Calculated properties

DFT-PBE predicts that the (11-20) facet of ordered In<sub>0.5</sub>Ga<sub>0.5</sub>P<sub>0.5</sub>Sb<sub>0.5</sub> (R3m, no. 160) (8.6 Å thick layer) has a surface energy of 0.23 J/m^2. PET-OMat-S (machine-learned potential) predicts that the (11-20) facet of ordered Cd<sub>0.4</sub>Zn<sub>0.6</sub>S<sub>0.6</sub>Se<sub>0.4</sub> (R3m, no. 160) (7.9 Å thick layer) has a surface energy of 0.29 J/m^2. SCAN predicts that the (100) facet of GaPSe<sub>4</sub> (I-4, no. 82) (12.0 Å thick layer) (remark: doubtful: it includes the strain energy of another functional's geometry) has a surface energy of 0.36 J/m^2. DFT-PBE predicts that the (110) surface of PbSn4Se5 (I4/mmm) (9.0 Å film) (remark: doubtful: it includes the strain energy of another functional's geometry) has a surface energy of 0.15 J/m^2. PET-OMat-S (machine-learned potential) gives the (010) surface of ScGaAlN3 (Imm2) (6.6 Å film) a surface energy of 0.92 J/m^2. DFT-PBEsol predicts that the (11-20) surface of PtCuAl3 (P3m1) (6.3 Å film) has a surface energy of 1.39 J/m^2. RPBE predicts that the (111) facet of beta-Co (10.0 Å thick layer) (remark: doubtful: it includes the strain energy of another functional's geometry) has a surface energy of 2.50 J/m^2. When Co (Fm-3m) is measured, the mean surface energy is 2.282 J/m² (high temperature, near melting point). PET-OMat-S (machine-learned potential) gives the (11-20) surface of Nb2C (P-3m1) (4.7 Å film) a surface energy of 2.83 J/m^2. SevenNet-l3i5 (machine-learned potential) gives the (10-10) facet of Zr<sub>2</sub>InC MAX phase (8.7 Å thick layer) a surface energy of 1.48 J/m^2. CHGNet 0.3.0 (machine-learned potential) predicts that the (11-20) surface of MoP (P-6m2) (11.2 Å film) has a surface energy of 1.15 J/m^2. PBE+U predicts that the (111) facet of Cu<sub>2</sub>O (Pn-3m, no. 224) (4.9 Å thick layer) has a surface energy of 0.83 J/m^2. PBE+D3(BJ) gives the (110) facet of rutile-type SiO<sub>2</sub> (11.8 Å thick layer) (remark: doubtful: it includes the strain energy of another functional's geometry) a surface energy of 1.70 J/m^2. In experiments on SiO2 (phase not stated), the mean surface energy is 0.287 J/m² (surface free energy in vacuo). SCAN predicts that the (110) surface of W (Im-3m) (8.9 Å film) (remark: doubtful: it includes the strain energy of another functional's geometry) has a surface energy of 3.54 J/m^2. As measured, W (Im-3m) has a mean surface energy of 2.9 J/m² (crystal-vapour). PBEsol+D3 predicts that the (010) facet of Hg<sub>2</sub>ZnTe<sub>3</sub> (Imm2, no. 44) (6.9 Å thick layer) has a surface energy of 0.39 J/m^2. PET-OMat-S (machine-learned potential) predicts that the (100) facet of IrPtSi<sub>2</sub> (Pmn2<sub>1</sub>, no. 31) (5.3 Å thick layer) has a surface energy of 1.77 J/m^2. DFT (LDA) predicts that the (001) facet of Ni<sub>3</sub>Sn<sub>4</sub> (C2/m, no. 12) (9.9 Å thick layer) has a surface energy of 1.16 J/m^2.